Crystal & System & Functional & Remark & Result \\
\hline
anatase-phase TiO$_{2}$ in which 1 Al and 1 P replace Ti atoms in a cell of 16 formula units & lowest-energy config. found, stress σ = 0, s.g. P1 & DD-PBE0 on r²SCAN+rVV10 geometries & not checked against measurements & computed band gap 3.60 eV \\
tetragonal (P42/nmc) Hf$_{0.5}$Zr$_{0.5}$O$_{2}$ with uncompensated O vacancies on 1.56% of the O sites & epitaxial constraint: polar phase (001), biaxial strain 0%, orientation of lowest energy for this phase, 1 SQS, Hf$_{16}$Zr$_{16}$O$_{63}$ & HSE06 on r²SCAN+rVV10 geometries & not checked against measurements & computed band gap (counting any defect levels) 2.31 eV \\
polar orthorhombic (Pca21) ZrO2 with Zn on 6.25% of the cation sites and compensating vacancies on 3.12% of the O sites & stress-free, one quasi-random Zr30Zn2O62 cell, uniform polarization reversal with the polar and spacer layers swapping roles & HSE06 on r²SCAN+rVV10 geometries & - & computed band gap (at the transition state) 5.21 eV \\
polar orthorhombic HfO$_{2}$ whose cation sites are 3.12% Al and 3.12% Gd, with 1.56% of the O sites vacant to compensate & unstressed, disorder represented by a single Hf$_{30}$AlGdO$_{63}$ quasirandom cell & DFT (r2SCAN) & not checked against measurements; 4f levels left out & computed band gap (counting any defect levels) 4.32 eV \\
rutile-structured TiO$_{2}$ with 2 bismuth substituted for titanium and 1 missing oxygen atom per 8 formula units & lowest-energy config. found, stress = 0, SG Cm & DD-PBE0 on r²SCAN+rVV10 geometries & not checked against measurements & computed band gap 3.25 eV \\
monoclinic (P21/c) HfO2 with Sc on 12.5% of the cation sites and F on 6.25% of the anion sites & stress-free, one quasi-random Hf28Sc4O60F4 cell & HSE06 on r²SCAN+rVV10 geometries & not checked against measurements & computed band gap (counting any defect levels) 5.80 eV \\
polar orthorhombic Hf$_{0.5}$Zr$_{0.5}$O$_{2}$ whose cation sites are 3.12% La and 3.12% Al, with 1.56% of the O sites vacant to compensate & unstressed, disorder represented by a single Hf$_{15}$Zr$_{15}$LaAlO$_{63}$ quasirandom cell & DFT (r2SCAN) & not checked against measurements & computed band gap (counting any defect levels) 4.00 eV \\
tetragonal (P42/nmc) ZrO2 with C on 6.25% of the cation sites & stress-free, one quasi-random Zr30C2O64 cell & r²SCAN+rVV10 & not checked against measurements; the tetragonal cell is distorted, and is tetragonal only on average & computed band gap (counting any defect levels) 4.38 eV \\
rock salt AlN with Lu on 33.3% of the cation sites & stress-free, one quasi-random Al32Lu16N48 cell & DFT (r2SCAN) & the same calculation in HSE06 missed its lab check & computed band gap (counting any defect levels) 1.92 eV \\
polar Pca2₁ phase of ZrO$_{2}$ with 12.5 cat.% Ti & (111) film, -2% epitaxial strain, one Zr$_{28}$Ti$_{4}$O$_{64}$ SQS supercell & DFT (r2SCAN) & not checked against measurements & computed band gap (counting any defect levels) 3.41 eV \\
layered h-AlN (constrained flat) with 50% Sc on the cation sublattice and the dopants restricted to every other c-plane & Al$_{24}$Sc$_{24}$N$_{48}$ supercell, zero stress & HSE06 on r²SCAN+rVV10 geometries & this method missed its lab check & computed band gap (counting any defect levels) 2.97 eV \\
Si-doped m-ZrO$_{2}$ (P21/c), 6.25 cat% Si & epitaxial constraint: polar phase (111), biaxial strain +1%, orientation of lowest energy for this phase, 1 SQS, Zr$_{30}$Si$_{2}$O$_{64}$ & r²SCAN+rVV10 & not checked against measurements; the monoclinic phase is strongly distorted & computed band gap (counting any defect levels) 4.58 eV \\
50% Zr-substituted polar orthorhombic HfO$_{2}$ (Pca21) with layer-by-layer dopant filling of adjacent cation planes normal to b & zero stress, Hf$_{16}$Zr$_{16}$O$_{64}$ supercell, homogeneous switching with the polar and spacer layers exchanging roles & HSE06 on r²SCAN+rVV10 geometries & another path to the same state is lower & computed band gap (at the transition state) 6.39 eV \\
single-layer MoSe$_{2}$ capped with one WSSe layer (Se-W-S, S outermost) in AbA-CbC stacking order & sites labeled bottom to top, uppercase for anions and lowercase for cations, strained to the same lattice parameter & HSE06 on r²SCAN+rVV10 geometries & not checked against measurements & computed band gap 1.76 eV \\
InSe/Ga$_{2}$Te$_{3}$ heterobilayer with polar α-In$_{2}$Se$_{3}$-type Ga$_{2}$Te$_{3}$ & 1×1 on 1×1 supercell, polar layer strained to match, polarization pointing away from InSe, which sits on the sixfold-coordinated side & HSE06 on r²SCAN+rVV10 geometries & not checked against measurements & computed band gap 0.59 eV \\
cubic rocksalt (B1) Al$_{0.75}$Sc$_{0.25}$N doped with titanium on 12.5% of the cation sites, charge-balanced by vacancies on 4.17% of the cation sites & unstressed, disorder represented by a single Al$_{28}$Sc$_{12}$Ti$_{6}$N$_{48}$ quasirandom cell & r²SCAN+rVV10 & the same calculation in HSE06 missed its lab check & computed band gap (counting any defect levels) 0.70 eV \\